Calculations on CuPt3Mn (Cmcm) with r2SCAN yield a net magnetic moment of 0.00 μB per atom.

With r2SCAN, we obtain for ZnPt6Ni5 (Immm) a net magnetic moment of 0.54 μB per atom.

Calculations on CdNi4Pu (F-43m) with r2SCAN yield a net magnetic moment of 0.07 μB per atom.

With r2SCAN, we obtain for PuCu2Li2Se4 (C2/m) a net magnetic moment of 0.00 μB per atom.

Calculations on CuRaNaF6 (P312) with r2SCAN yield a net magnetic moment of 0.00 μB per atom.

With r2SCAN, we obtain for CoYbGeH (P4/nmm) a net magnetic moment of 0.08 μB per atom.

With r2SCAN, we obtain for Pd2LuEu (P4/mmm) a net magnetic moment of 1.79 μB per atom.

With r2SCAN+U, we obtain for MnSb4O6Cl2 (P212121) a net magnetic moment of 0.19 μB per atom.